Cu3Au-type Cu3Pt by PBEsol -> cell volume per atom 12.3 A^3/atom